Computed values

orthorhombic Sb2Se3 (space group Pnma)
functional: HSE06@PBE
theoretical smallest direct gap: 1.283 eV
measured: smallest direct gap 1.17 eV (orthorhombic, 298 K)

(11$\bar{2}$0) Zn$_{2}$PI surface (space group P3m1), t$_{film}$ = 8.1 Å
functional: PBE0@PBE
theoretical smallest direct gap: 3.549 eV